SiHCl3 adsorbed on Si-terminated IrSi(011) (axes b < a < c)
functional: r2SCAN+rVV10//rev-vdW-DF2
remark: the same calculation in rev-vdW-DF2 missed its lab check
adsorption energy (negative values indicate binding): -0.54 eV
formation energy relative to HCl(g), SiH₄(g) and H₂(g): -3.08 eV

Al(acac)I2 adsorbed on Al/Sc-terminated Al₃Sc(111), acac: acetylacetonate
functional: optB88-vdW//rev-vdW-DF2
remark: the same calculation in rev-vdW-DF2 missed its lab check
adsorption energy (negative values indicate binding): -2.44 eV
formation energy E_f with respect to solid aluminum and gaseous CH₄, H₂O, HI and H₂: -1.43 eV

MeOH adsorbed on fluorinated bixbyite In2O3(111), with 3.4 bridging F per nm², associative (non-dissociative) adsorption at 0.56 nm⁻²
functional: ωB97M-V//r2SCAN+rVV10
remark: not checked against measurements
E_ads (negative for stable adsorption): -1.29 eV

AlI₃ adsorbate on Mo(111)
functional: rev-vdW-DF2
remark: this method missed its lab check
adsorption energy (negative values indicate binding): -4.64 eV
formation energy, ΔE_form, using solid Al, HI gas and H₂ gas as references: -7.36 eV

3-hexyne adsorbed on Si(100)-(2×1), with one Cl on each dimer atom, coverage 0.85 per nm², intact
functional: ωB97M-V//r2SCAN+rVV10
remark: not checked against measurements; at best metastable, as a reacted form is lower in r2SCAN+rVV10
E_ads (negative for stable adsorption): -0.44 eV

SiH₂Cl₂ adspecies on the Si termination of TaSi₂(101̄2)
functional: r2SCAN+rVV10//rev-vdW-DF2
remark: the same calculation in rev-vdW-DF2 missed its lab check; some starts fell apart, so it may be short-lived
adsorption energy (negative values indicate binding): -0.91 eV
formation energy relative to HCl(g), SiH₄(g) and H₂(g): -2.57 eV

AlEt3 adsorbed on AlN(0001), with NH2 on three in four of the top Al atoms and NH3 on the rest, associative (non-dissociative) adsorption at 1.00 nm⁻²
functional: RPBE-D3//r2SCAN+rVV10
remark: not checked against measurements; the slab has an unscreened polarization field; counts from the monomer, though the vapour can be largely dimers
E_ads (negative for stable adsorption): -1.15 eV

bis(1-dimethylamino-2-propoxo)nickel adsorbed on hydroxylated α-Al2O3(0001), with 15.3 bridging OH per nm², associative (non-dissociative) adsorption at 0.73 nm⁻²
functional: rev-vdW-DF2//r2SCAN+rVV10
remark: not checked against measurements
E_ads (negative for stable adsorption): -1.18 eV

N₂ on NH-precovered Ru(0001) (9.8 NH/nm²), simulation cell of 1.02 nm² in the surface plane
functional: rev-vdW-DF2
remark: this method missed its lab check on clean surfaces; the layer rearranges into a higher form than its reference, and a lower one may exist
adsorption energy (negative values indicate binding): -0.47 eV
E_ads − E_ads(clean surface), positive if weaker: 0.27 eV

CoCp(CO)2 adsorbed on 4H-SiC(0001), with one OH on each top Si atom, coverage 1.02 per nm², intact
functional: ωB97M-V//r2SCAN+rVV10
remark: not checked against measurements; an idealized termination
E_ads (negative for stable adsorption): -0.61 eV

OH adsorbed on TiN(111), with a full layer of NH in the places of the next N, coverage 1.08 per nm², intact
functional: RPA@PBEsol//r2SCAN+rVV10
remark: not checked against measurements; an idealized termination; a bond of the surface opens
E_ads (negative for stable adsorption): -2.44 eV

AlEt3 adsorbed on α-cristobalite SiO2(101) with 4.9 Si-CH3 per nm², associative (non-dissociative) adsorption at 0.61 nm⁻²
functional: r2SCAN+rVV10
remark: not checked against measurements; counts from the monomer, though the vapour can be largely dimers
E_ads (negative for stable adsorption): -0.59 eV